compound  space group  method  result  experimental value
BiCdO2Cl  P2_1/m, monoclinic  r²SCAN+rVV10  density 6.97 g/cm³; energy above competing phases -7 meV/atom; cohesive energy 3.61 eV/atom  -
Si9Sb  P2/m, monoclinic  r²SCAN+rVV10  volume 21.3 Å³ per atom  -
SrFeF6  C2/m, monoclinic  r²SCAN+U  largest atomic moment 3.27 μB; magnetisation 0.45 T  -
indium nitride (InN)  F-43m, cubic  r²SCAN+rVV10  density 6.91 g/cm³; energy above competing phases 13 meV/atom; cohesive energy 3.86 eV/atom  density 6.97 g/cm³ (cubic, X-ray); InN (P63mc): cohesive energy 3.86 eV per atom (heats of formation)
CrSi2  Fddd  DFT (PBE)  energy of formation -0.32 eV per atom  CrSi2 (P6222): formation enthalpy -80 kJ/mol (298 K)
ScTiC2  R-3m  DFT (PBE)  bulk modulus 197 GPa  -
RbTaB2O6  Pmn2_1, orthorhombic  hybrid DFT (HSE06)  computed least direct gap 5.46 eV  -
K2BaTiSe4  Fddd, orthorhombic  DFT (PBE)  energy of formation -1.41 eV per atom  -
Sr2ZrTiO6  I4/m  DFT (r2SCAN)  net moment 0.00 μB per atom  -
TiGeBr6  C2  HSE06+D3  computed least direct gap 1.89 eV; density 4.37 g/cm³; energy above competing phases 32 meV/atom  -
BiCdSe2I  C2/m, monoclinic  r²SCAN+rVV10  energy of formation -0.58 eV per atom  -
LiZr2Si2  P4/mbm, tetragonal  DFT (PBE)  density 4.64 g/cm³; energy above competing phases 93 meV/atom; cohesive energy 5.29 eV/atom; states at Fermi level 0.29 per eV per atom  -